Formula & Case & Functional & Remark & ¹⁷O C_Q [MHz] & EFG asymmetry parameter η \\
\hline
low-density amorphous InGaZnO$_{4}$ (5.53 g/cm³) & O atom (bonded to 1 In and 2 Ga at 1.84 to 2.20 Å), defect-free, quenched sample 8 & DFT (r2SCAN) & such values missed their lab check; a learned potential made the glass & 5.82 & 0.06 \\